Simulation summary

When TS(RhCl(PF3)2 + Si2H6 → Rh(SiH3)(PF3)2 + SiH3Cl, gas-phase silylation) (step 2 of 2 along the singlet reaction coordinate) is calculated with ωB97X-D3(BJ), the Rh-Cl internuclear distance for the bond broken in going from reactants to products is 2.39 Å, the Rh-Cl Mayer bond order (bond broken by the reaction) is 0.53, the distance between the two Si atoms of the breaking bond is 3.53 Å, the bond order (Mayer) of the cleaving Si–Si bond is 0.03, the Rh-Si internuclear distance for the bond formed in going from reactants to products is 2.40 Å and the bond order (Mayer) of the Rh–Si bond formed on going from reactants to products is 0.82.
When wurtzite Al0.67Sc0.33N with La on 8.33% of the cation sites (stress-free, one quasi-random Al28Sc16La4N48 cell) is calculated with r2SCAN+rVV10 (remark: this method missed its lab check), the εxx^∞ (x ⊥ c) is 5.46 and the electronic contribution-only relative permittivity ε∞,33, 3 ∥ c is 5.58.
We ran DD-RSH-CAM on C on the O site in tetragonal TiBaO3 [P4mm, No. 99] (substitutional on Wyckoff letter c (multiplicity 2), titanium coordination number 2, mean neighbour distance 1.99 Å) (remark: the perfect host is probably unstable at 0 K) and found that its charge-state transition level (-2/+4) referenced to the VBM is 3.15 eV and its charge-state transition level (-2/+4) under the CBM is 1.21 eV.
We ran r2SCAN+rVV10 on germanium-doped Hf0.5Zr0.5O2, monoclinic P21/c polymorph, 6.25% cation-site doping (epitaxially strained to the (111) plane of the polar phase at -1% biaxial strain, in its own lowest-energy orientation, single Hf15Zr15Ge2O64 SQS) (remark: the monoclinic phase is strongly distorted) and found that its mean Born charge of germanium is 4.41 e, its mean Born charge of hafnium is 5.19 e, its mean Born charge of zirconium is 5.29 e and its mean Born charge of oxygen is -2.60 e.
We ran r2SCAN+rVV10 on a surface Si atom (bonded to 2 Co and Si, and to O of the adsorbate; 0.1 Å above the adsorbate-free surface's top heavy atom) beside reacted N2O (split into N2 (on Co) and O (on Si)) on adsorbate-free (111) surface of CoSi2 with Si/Co/Si as its top three atomic layers (coverage = 0.91/nm2) (remark: other products may be lower) and found that its Si-Co bond length (min) is 2.21 Å, its d_max(Si–Co) is 2.22 Å, its Si–Si bond length is 2.50 Å and its Si–O bond length to the adsorbate is 1.71 Å.
We ran HSE06-D3//r2SCAN+rVV10 on NO bound to hydroxylated monoclinic ZrO2(-111), areal density of bridging OH 4.5/nm² (not dissociated, surface concentration 0.75E14 cm-2) (remark: not checked against measurements) and found that its E_slab+ads − E_slab − E_ads,free is -0.40 eV.
We ran harmonic transition-state theory on optB88-vdW//rev-vdW-DF2 on surface decomposition of CHC* to C2* + H* on the Si termination of Mo5Si3(110) (remark: the same calculation in rev-vdW-DF2 missed its lab check on barriers; the barrier may be far too high, as the path may not begin at the reactant's lowest pose) and found that its log10 of the forward rate constant in s⁻¹ at 200 °C is -4.1, its log10 of the forward rate constant in s⁻¹ at 300 °C is -1.2, its log10 of the forward rate constant in s⁻¹ at 400 °C is 0.9 and its log10 of the site-normalized backward rate constant in s⁻¹ at unit coverages, 300 °C is 6.2.
When dimethylbis(methylcyclopentadienyl)hafnium adsorbed on a full inhibitor layer of acetic acid (bound by AcOH + OH* → C2H3O2* + H2O; 6.7 per nm²), less one molecule per cell, on a-HfO2 (6.7 OH/nm²) (1.19 nm² supercell, gas pressure 10 Pa) is calculated with transition-state theory on ωB97M-V//r2SCAN+rVV10 (remark: not checked against measurements; one patch of a glass that a learned potential made; with estimated vibrations), the log10(equilibrium coverage) of the molecularly adsorbed species at 250 °C, as a fraction of sites and with reactions neglected is -6.2.
We ran HISS + transition-state theory with a kT/h prefactor on a defect-free In-O bonding site near the interface of an a-SiO2 film on a-InGaZnO4 (model 2) (0.2 Å into the amorphous SiO2 from interface 2, total charge 0, reaction: In-O + H2O → In-OH + H-O) (remark: one path at one site in one model; the bonds that change differ from those named; not checked against measurements) and found that its log10 of the backward rate constant in s⁻¹, including ZPE correction, at 125 °C is 6.2 and its log10 of the backward rate constant in s⁻¹, including ZPE correction, at 400 °C is 9.1.
When polar orthorhombic (Pca21) ZrO2 with Ni on 6.25% of the cation sites and compensating vacancies on 3.12% of the O sites (stress-free, one quasi-random Zr30Ni2O62 cell) is calculated with HSE06 (remark: not checked against measurements), the calculated bandgap energy (counting any defect levels) is 4.49 eV.
When a surface O atom (bonded to 3 Al, and to Ga of the adsorbate; 0.1 Å below the adsorbate-free surface's top heavy atom) beside intact adsorbed GaEt3 on pristine α-Al2O3(0001) (coverage = 0.73/nm2) is calculated with r2SCAN+rVV10 (remark: at best metastable, as a reacted form is lower), the O-Al bond length (min) is 1.79 Å, the d_max(O–Al) is 1.97 Å and the O–Ga bond length to the adsorbate is 2.02 Å.
When an In atom (bonded to 5 O at 2.08 to 2.26 Å) in am-In2O3 (non-defective cell, melt-quench realization 2) is calculated with HSE06 on r2SCAN geometries (remark: such values missed their lab check, which had only other elements; a learned potential made the glass), the indium-115 quadrupolar coupling C_Q is -131 MHz.
We ran DD-PBE0 on r2SCAN geometries on Sr dissolved interstitially in amorphous silicon nitride SiN:H with 20% H (defect charge +2, EF at mid-gap, mean over cells (lowest-energy site in each)) (remark: not checked against measurements; the glass is a bond-switching model; the guest binds to a flaw of the glass in some cells) and found that its solution energy referenced to the isolated Sr atom is -3.44 eV.
We ran HSE06 on monoclinic (P21/c) HfO2 with Gd on 6.25% of the cation sites, Si on 3.12% of the cation sites and compensating vacancies on 1.56% of the O sites (stress-free, one quasi-random Hf29Gd2SiO63 cell) (remark: not checked against measurements) and found that its shortest pseudocubic lattice parameter is 5.156 Å, its median of the three pseudocubic lattice parameters is 5.178 Å and its length of the longest pseudocubic cell edge is 5.341 Å.
When an isolated H⁰–La⁰ atom pair (lowest unrestricted SCF solution located) is calculated with scalar-relativistic LDA (remark: unlike r2SCAN's), the number of unpaired electrons (nα − nβ) at r = 1.4 Å is 0.00, the number of unpaired electrons (nα − nβ) at r = 1.5 Å is 0.00 and the number of unpaired electrons (nα − nβ) at r = 1.6 Å is 0.00.
When B on As's site in monoclinic As2Se3 [P21/c] (on the 4e site with 3 Se neighbours at a mean 2.42 Å, in the growth that favours it most, with chemical potentials relative to the elements of -0.44 eV for B and -0.29 eV for As) is calculated with r2SCAN+rVV10 with HSE06 band edges (remark: a lower state may be missing; not checked against measurements), the defect formation energy ΔHD,q (q = -1, EF = EV) is 3.44 eV and the defect formation energy ΔHD,q (q = -2, EF = EV) is 4.82 eV.